Simulation summary

Compound, Functional, Remark, Energy of dissociation at 0 K [eV]
gas-phase dissociation Al(tBu)Cl2⁺ → Al(tBu)Cl + Cl⁺, ωB97M-V//ωB97X-D3(BJ), not checked against measurements, 9.43
fragmentation pathway [GaCl(NH2)2]⁺ → Ga(NH2)2 + [Cl]⁺ (gas phase), ωB97M-V//ωB97X-D3(BJ), not checked against measurements, 8.23
the gas-phase dissociation IrCp(CO)(SMe2)⁺ → IrCp(CO)⁺ + Me2S, ωB97M-V//ωB97X-D3(BJ), not checked against measurements, 2.71
gas-phase reaction Al(SH)3⁻ → Al(SH)2⁻ + SH, ωB97M-V//ωB97X-D3(BJ), not checked against measurements, 2.66